Simulation summary

Crystal, Space group, System, Method, S at carrier concentration 1e+18 cm⁻³ and T = 600 K [μV/K], S at carrier concentration 1e+19 cm⁻³ and T = 600 K [μV/K], S at carrier concentration 1e+20 cm⁻³ and T = 600 K [μV/K], S at carrier concentration 1e+21 cm⁻³ and T = 600 K [μV/K]
ZnBaOTe, "P63mc, No. 186", electrons, HSE06 + SOC, -469, -287, -172, -67